Computed values

At the LDA+U level, the (1 1 0) SrMg2CrN4 surface [Pmn21] (thickness t = 8.8 Å) (remark: doubtful: it includes the strain energy of another functional's geometry) shows an E_surf of 1.17 J/m^2.

According to DFT-r2SCAN, P substituting for O in AlNbO4 [F-43m] (1 in 16) (remark: doubtful: differences from other cells or methods may come from unequal k-meshes, smearings or other settings) has a highest spin moment of any atom of 0.473 μB.

According to MACE-MPA-0 (machine-learned potential), O on the N site (O_N) in rocksalt zirconium mononitride (1 of 16 replaced) has a substitution energy of -1.61 eV.

At the DFT-PBEsol level, a neutral Pb-on-S antisite in Pb6S2SeTe3 [C2/m] (36-atom cell, from the pure elements) (remark: doubtful) shows an E_f of 2.23 eV.

According to PBEsol+SOC, the (3 1 1) surface of Po (polonium) [Pm-3m] (thickness t = 8.0 Å) has a density of electronic states g(E) within roughly 0.2 eV on either side of the Fermi level of 0.550 states/eV per atom.

At the HISS level, the (11-20) SrPtTeO6 surface [P312] (thickness t = 5.2 Å) shows an electron affinity χ of 5.50 eV.

At the DFT-r2SCAN level, the (0 0 1) Ba2IrO4 surface [I4/mmm] (thickness t = 6.6 Å) shows an E_surf of 0.49 J/m^2.

At the PET-OMat-S (machine-learned potential) level, Mg2Ge2PSb2As [C2] shows a B_0 of 45 GPa.

According to DFT-r2SCAN, W2IrRh3Al2 [I4mm] has an enthalpy of formation of -0.65 eV per atom.

According to DFT (LDA), C substituting for B in Y2Ir4RhB4 [Fmmm] (25% C) (remark: doubtful: the average over energy may be far from the value at the Fermi level itself, and can even change the other way) has a density of electronic states g(E) within roughly 0.4 eV on either side of the Fermi level of 0.352 states/eV per atom.

According to PBEsol+DMFT, the (1 0 1) BaSr2Fe2O6 surface [I4/mmm] (thickness t = 11.3 Å) (remark: not the ground state) has a largest paramagnetic-state d-shell local moment at long times of 4.691 μB and a maximum short-time (τ = 0) d-shell moment of 4.720 μB.

According to PBEsol+SOC, a neutral As-on-Pt antisite (As_Pt) in MgPtAs [F-43m] (supercell of 48 atoms) (remark: doubtful) has a density of electronic states g(E) within roughly 0.4 eV on either side of the Fermi level of 0.370 states/eV per atom.

According to DFT-HSE06, Ta2Nb2C3 [R-3m] has a calculated VBM–CBM gap of 0.00 eV.

At the DFT-r2SCAN level, a (11-20) thin film of Y4PdCu2Zn (approximately 7 Å thick, {110} in cubic notation, with gold replacing the outermost copper) shows a work function φ of 3.43 eV.

At the rVV10 level, a neutral Fe vacancy (V_Fe) in UFeSi [Pnma] (supercell of 24 atoms) shows a density of electronic states g(E) within roughly 0.4 eV on either side of the Fermi level of 1.399 states/eV per atom, a spin polarization around the Fermi energy of 19.24 %, a net spin magnetisation per cell of 8.18 μB and a highest spin moment of any atom of 1.254 μB.

According to mBEEF, the (10-10) Ta6Mo surface [R-3] (thickness t = 10.5 Å) (remark: doubtful: it includes the strain energy of another functional's geometry) has an E_surf of 2.70 J/m^2.